{"formula": "LiZn3SbO6", "sg": "R-3c", "case": "platinum at the lithium position, on 1 of 4 sublattice sites", "xc": "PET-OMat-S (machine-learned potential)", "ΔE_sub [eV]": 5.87}
{"formula": "TiNb2MoSi8", "sg": "C222", "case": "neutral Nb vacancy, 24-atom cell", "xc": "PBE", "DOS near EF (about ±0.4 eV) [states/eV per atom]": 0.349}
{"formula": "W2HfSnS8", "sg": "Pmm2", "xc": "PBE+D3(BJ)", "ΔEf [eV atom⁻¹]": -0.76}
{"formula": "thiospinel ZnCr2S4", "xc": "HSE06", "calculated bandgap energy [eV]": 1.69}
{"formula": "ordered Sn0.125Si0.375Ge0.5", "sg": "P-43m", "case": "gallium at the tin position, on 1 of 4 sublattice sites", "xc": "r2SCAN+rVV10", "remark": "doubtful", "ΔE_sub [eV]": -0.23}
{"formula": "TaWSi4", "sg": "Cmmm", "xc": "PBE", "remark": "doubtful: it includes the strain energy of another functional's geometry", "ΔEf [eV atom⁻¹]": -0.36}
{"formula": "SnGe2", "sg": "P3m1", "case": "silicon at the germanium position (next to 4 Sn), on 1 of 16 sublattice sites", "xc": "PBE", "DOS near EF (about ±0.4 eV) [states/eV per atom]": 0.089}
{"formula": "InGaAlAs3", "sg": "Imm2", "case": "(010) surface, 10.4 Å film", "xc": "PBE", "calculated bandgap energy [eV]": 0.81}